Simulation summary

2H-SnS2 (P-3m1), sheet, 3 layers by r2SCAN+D3(BJ) -> ionization potential 6.99 eV; vs measured: SnS2 (P-3m1): ionisation energy = 6.44 eV (single crystal, 300 K, slight surface contamination, possible band bending, XPS)
InAl3P2Sb2 (Cm, #8), (010) face, film thickness 8.4 Å by HSEsol -> ionization potential 5.66 eV
TaLi2SbO6 (R-3, #148), (11-20) face, film thickness 10.3 Å by DFT (PBEsol) -> ionization potential 7.16 eV
germania (C222_1, #20), (110) face, film thickness 13.2 Å by PBE+D3(BJ) -> ionization potential 6.98 eV
lanthanum tantalate (Cmc2_1, #36), (010) face, film thickness 15.0 Å by vdW-DF-C09 -> ionization potential 6.09 eV
Ga3SeS2 (C2/m, #12), nanosheet, layer count 1 by DFT-LDA -> ionization potential 6.12 eV
Pt3SSe5 (Cm, #8), nanosheet, 2-layer stack by rev-vdW-DF2 (remark: doubtful) -> ionization potential 5.42 eV
wurtzite magnesium telluride, (11-20) face, film thickness 11.4 Å by r2SCAN meta-GGA -> ionization potential 6.18 eV
2H-tungsten ditelluride (P6_3/mmc, #194), nanosheet, 3-layer stack by DFT (PBE) -> ionization potential 4.60 eV
SiCO4 (C2221), (110) surface, 9.0 Å film by r2SCAN meta-GGA -> ionization potential 9.46 eV
rock-salt cesium chloride (Fm-3m, #225), (001) face, film thickness 13.8 Å by DFT (PBEsol) -> ionization potential 5.82 eV; vs measured: CsCl (Pm-3m): ionisation energy = 7.71 eV (photoelectric threshold)
Li2ClF (P4/mmm, #123), (110) face, film thickness 11.9 Å by DFT (PBE) (remark: doubtful: the cells may differ in a second way, such as a distortion that only some of them made, so their differences needn't come from the stated change) -> ionization potential 7.47 eV
GaAlO3 (R-3), (11-20) surface, 4.9 Å film by HSE06@PBE -> ionization potential 8.13 eV
In4Te2SeS (Pm), sheet, 2 layers by vdW-DF (remark: doubtful) -> ionization potential 4.94 eV
β-indium monoselenide, nanosheet, 3-layer stack by revTPSS -> ionization potential 5.60 eV
In3P2As (Imm2), (100) surface, 8.4 Å film by DFT (PBE) -> ionization potential 5.00 eV